Formula & Space group & Case & Theory & Remark & Result \\
\hline
BrCl2Cr & C2/m, monoclinic & - & r2SCAN+rVV10 & - & shear modulus μ 14 GPa; tensile modulus 35 GPa \\
CoZn3 & I4/mmm & (112) surface & r2SCAN & - & work function φ 4.59 eV \\
Ag2HgS2Se2Sn & C2, monoclinic & - & r2SCAN+rVV10 & - & density ρ 6.08 g/cm³; decomposition energy (negative if stable) 26 meV per atom; crystal binding energy relative to isolated atoms 3.04 eV per atom \\
Sr2FeAlO6 (strontium iron aluminum oxide) & P4/mmm, tetragonal & - & r2SCAN+U & - & incompressibility 162 GPa \\
Sc-Ni-Au compound ScNi4Au & F-43m, cubic & - & r2SCAN & - & V/N 12.9 A^3/atom \\
α-AlH4Li & - & (11-1)-oriented surface & r2SCAN & perhaps lowered by a distortion & surface energy per unit area 0.22 J/m2 \\
Mn2Co3Al & Cmmm & - & r2SCAN & - & density ρ 7.63 g/cm³; decomposition energy (negative if stable) 35 meV per atom; crystal binding energy relative to isolated atoms 4.30 eV per atom; density of states at the Fermi level 0.36 per eV per atom \\
Zr-Pd-Pb compound ZrPdPb & P63/mmc, hexagonal & (11-20)-oriented surface & r2SCAN & - & surface energy per unit area 1.17 J/m2 \\